Compound & Symmetry & System & Method & Remark & Result \\
\hline
Pd2Tl3 & P-3m1 & - & HSE & - & minimum optical phonon frequency ω_min at the Γ point (imaginary modes negative) 59.02 1/cm \\
V2GeSi3 & Amm2 & - & GGA-PBEsol & - & minimum optical phonon frequency ω_min at the Γ point (imaginary modes negative) 171.5 1/cm; λ_ep 0.230; electron MFP at 300 K 10.97 nm \\
Sb2Ti4O11 & C2/m & - & HSE & - & minimum optical phonon frequency ω_min at the Γ point (imaginary modes negative) -167.7 1/cm \\
rutile titanium(IV) oxide & - & at p = 2.5 GPa & PET-OMat-S (machine-learned potential) & - & minimum optical phonon frequency ω_min at the Γ point (imaginary modes negative) -89.71 1/cm \\
Mg2CdS2Se & Cmc21 & - & r²SCAN & - & minimum optical phonon frequency ω_min at the Γ point (imaginary modes negative) 53.00 1/cm; relative permittivity ε_r (electronic contribution, averaged over directions) 4.454; long-wavelength index of refraction (isotropic average) 2.111 \\
PtPdNi4 & F-43m & - & GGA-PBEsol & - & minimum optical phonon frequency ω_min at the Γ point (imaginary modes negative) 26.20 1/cm \\
SrRhSn & P4/nmm & uniaxial [110] strain of +1% & MACE-MPA-0 (machine-learned potential) & - & minimum optical phonon frequency ω_min at the Γ point (imaginary modes negative) 67.45 1/cm \\
LN-type zinc metatitanate & - & uniaxial [0001] strain of -1.5% & r²SCAN & - & minimum optical phonon frequency ω_min at the Γ point (imaginary modes negative) 127.5 1/cm; relative permittivity ε_r (electronic contribution, averaged over directions) 5.574; long-wavelength index of refraction (isotropic average) 2.361; double refraction (n_e − n_o) -0.154 \\
SrAg2S2 & P-3m1 & - & SevenNet-0 (machine-learned potential) & - & minimum optical phonon frequency ω_min at the Γ point (imaginary modes negative) 62.55 1/cm \\
LaScGa2 & P4/mmm & +1% uniaxial deformation along [001], cell otherwise fixed & HSE & - & minimum optical phonon frequency ω_min at the Γ point (imaginary modes negative) 83.89 1/cm \\
KNaMg2Ge4O10F2 & C2/m & - & SevenNet-l3i5 (machine-learned potential) & - & minimum optical phonon frequency ω_min at the Γ point (imaginary modes negative) 56.54 1/cm \\
Rb4SSe & P4/mmm & - & DFT-LDA & - & minimum optical phonon frequency ω_min at the Γ point (imaginary modes negative) 54.64 1/cm; relative permittivity ε_r (electronic contribution, averaged over directions) 3.456; long-wavelength index of refraction (isotropic average) 1.859; double refraction (n_e − n_o) 0.001 \\
WMo3Se4Te4 & P3m1 & shear strain of +3.38% between the [1-100] and [11-20] directions & r²SCAN+D3(BJ) & - & minimum optical phonon frequency ω_min at the Γ point (imaginary modes negative) 15.82 1/cm \\
FrRbK2OBr2 & I4mm & on the lattice of FrRbK2OI2 & r²SCAN & - & minimum optical phonon frequency ω_min at the Γ point (imaginary modes negative) 32.69 1/cm; relative permittivity ε_r (electronic contribution, averaged over directions) 2.566; long-wavelength index of refraction (isotropic average) 1.602 \\
Sr4AsBiO & I4mm & - & r²SCAN & - & minimum optical phonon frequency ω_min at the Γ point (imaginary modes negative) 62.10 1/cm; relative permittivity ε_r (electronic contribution, averaged over directions) 7.352; lattice thermal conductivity (κ_xx + κ_yy + κ_zz)/3 at 300 K 1.810 W/(m·K); basal-plane (⊥ c) lattice thermal conductivity at T = 300 K 1.981 W/(m·K); lattice thermal conductivity parallel to c (300 K) 1.468 W/(m·K); mean phonon thermal conductivity κ_ph at 300 K, excluding phonon-isotope scattering 1.814 W/(m·K) \\
SrInN & P4/nmm & - & r²SCAN & - & minimum optical phonon frequency ω_min at the Γ point (imaginary modes negative) 84.75 1/cm \\
Pd3TeSe5 & P3m1 & on the lattice of Pt3TeSe5 & rVV10 & - & minimum optical phonon frequency ω_min at the Γ point (imaginary modes negative) 25.36 1/cm \\
Sc4SSe3Te2 & R3m & - & rVV10 & - & minimum optical phonon frequency ω_min at the Γ point (imaginary modes negative) 17.66 1/cm \\
Ir5Pt & Cmmm & - & GGA-PBEsol & - & minimum optical phonon frequency ω_min at the Γ point (imaginary modes negative) 114.9 1/cm \\
CoNi3 & R-3m & +0.8% biaxial strain in the (0001) plane & r²SCAN & - & minimum optical phonon frequency ω_min at the Γ point (imaginary modes negative) 105.8 1/cm \\
ZrTiAs & I4/mmm & at 10 GPa & GGA-PBEsol & - & minimum optical phonon frequency ω_min at the Γ point (imaginary modes negative) 127.6 1/cm \\
Hg4Se3Te & R3m & +2.4% biaxial strain in (11-20), no Poisson relaxation & GGA-PBEsol & - & minimum optical phonon frequency ω_min at the Γ point (imaginary modes negative) 19.81 1/cm \\
Ga2Al5P4Bi3 & R3m & - & PET-OMat-S (machine-learned potential) & - & minimum optical phonon frequency ω_min at the Γ point (imaginary modes negative) 25.08 1/cm \\
Mn5As & Cmmm & - & GGA-PBEsol & doubtful & minimum optical phonon frequency ω_min at the Γ point (imaginary modes negative) 152.1 1/cm \\
Zn2Si2PSb3 & C2 & - & r²SCAN & - & minimum optical phonon frequency ω_min at the Γ point (imaginary modes negative) 68.03 1/cm \\
InGa2N3 & P3m1 & - & SevenNet-l3i5 (machine-learned potential) & - & minimum optical phonon frequency ω_min at the Γ point (imaginary modes negative) 54.70 1/cm \\
SnGeSi4 & Imm2 & at p = 1 GPa & r²SCAN & - & minimum optical phonon frequency ω_min at the Γ point (imaginary modes negative) 80.71 1/cm; lattice thermal conductivity (κ_xx + κ_yy + κ_zz)/3 at 300 K 55.86 W/(m·K); mean phonon thermal conductivity κ_ph at 300 K, excluding phonon-isotope scattering 63.94 W/(m·K) \\
MgHgZnCdTe4 & Cm & -3% biaxial strain in (010), no Poisson relaxation & HSE & - & minimum optical phonon frequency ω_min at the Γ point (imaginary modes negative) 23.03 1/cm \\
GaAl2N3 & P63mc & at p = 16 GPa & r²SCAN & - & minimum optical phonon frequency ω_min at the Γ point (imaginary modes negative) 89.88 1/cm; lattice thermal conductivity (κ_xx + κ_yy + κ_zz)/3 at 300 K 206.3 W/(m·K); basal-plane (⊥ c) lattice thermal conductivity at T = 300 K 250.2 W/(m·K); lattice thermal conductivity parallel to c (300 K) 118.7 W/(m·K); mean phonon thermal conductivity κ_ph at 300 K, excluding phonon-isotope scattering 219.8 W/(m·K) \\
Cd2Be2S3Se & R3m & uniaxial [1-100] strain of -0.5% & GGA-PBEsol & - & minimum optical phonon frequency ω_min at the Γ point (imaginary modes negative) 32.86 1/cm; relative permittivity ε_r (electronic contribution, averaged over directions) 6.151; long-wavelength index of refraction (isotropic average) 2.480 \\
La3LuO6 & P3m1 & uniaxial [0001] strain of +3.6% & GGA-PBEsol & - & minimum optical phonon frequency ω_min at the Γ point (imaginary modes negative) 51.99 1/cm; relative permittivity ε_r (electronic contribution, averaged over directions) 4.800; long-wavelength index of refraction (isotropic average) 2.191; double refraction (n_e − n_o) -0.045 \\
Ir2ZnGa & P4/mmm & - & HSE & - & minimum optical phonon frequency ω_min at the Γ point (imaginary modes negative) 103.3 1/cm \\